DFT results

| Formula | Symmetry | Case | Theory | Result |
|---|---|---|---|---|
| Zr2CI2 | No. 164 | spin-orbit: if heavy | the bands' velocities (r2SCAN, with PBEsol's spin-orbit correction) | unscreened plasma frequency (r2SCAN, spin-orbit corrected where applicable) 1.69 eV |
| SrCa3Sb4S8F4 | P1 | - | r2SCAN+rVV10 | decomposition energy (negative if stable) 3 meV/atom |
| Pt2SnS6 | No. 156 | - | r2SCAN+rVV10 | cell volume per atom 20.4 Å3/atom |
| Sr4La4BeAl5HfReO24 | No. 8 | - | r²SCAN | D_calc 6.49 g/cm³; cohesive energy (E_coh) 6.41 eV per atom |